According to the study of adsorption in HSE06 (starting from r²SCAN's structures), the (0001) surface of Th4C2O in R-3m has a HSE06-calculated hydrogen adsorption energy ΔE_H of -1.19 eV. At the r2SCAN level, SrLa2Sc2O7 in I4/mmm shows a theoretical density of 5.52 g/cm³, a ΔE vs. competing phases of 42 meV atom⁻¹ and a cohesive energy of 6.78 eV per atom. According to derived from the study of a defect (r²SCAN, against HSE06's band edges), and from the study of self-trapping (r²SCAN, with the carrier's self-interaction removed), PbBiVO5 in C2/m has a ΔE for replacing h⁺ with H⁺ of -1.16 eV. According to r2SCAN, HoKS2 in R-3m, #166 has an enthalpy of formation of -2.19 eV per atom.